At the HSE06 level, the Nb-Sc pair (NbHf–ScHf) in monoclinic hafnium oxide (P2$_{1}$/c) (in its lowest form at each charge) (remark: the supercell may bias an open shell's anisotropy; not checked against measurements) shows a lowest eigenvalue of the elastic dipole tensor in charge state +1, with the Fermi level at the VBM (positive for lattice expansion) of -7.6 eV, an intermediate principal value of the elastic dipole tensor (positive = expansive) for charge state +1, Fermi level at the VBM of -2.3 eV and a P$_{max}$(q = +1, E$_{F}$ = E$_{VBM}$), largest eigenvalue of the elastic dipole tensor (positive = expansion) of -2.0 eV.
According to DD-r2SCAN, the Be-F pair (BeSi–FC) in 4H-silicon carbide (in its lowest form at each charge) (remark: not checked against measurements) has a lowest eigenvalue of the elastic dipole tensor in charge state +1, with the Fermi level at the VBM (positive for lattice expansion) of 0.3 eV, an intermediate principal value of the elastic dipole tensor (positive = expansive) for charge state +1, Fermi level at the VBM of 0.6 eV and a P$_{max}$(q = +1, E$_{F}$ = E$_{VBM}$), largest eigenvalue of the elastic dipole tensor (positive = expansion) of 5.5 eV.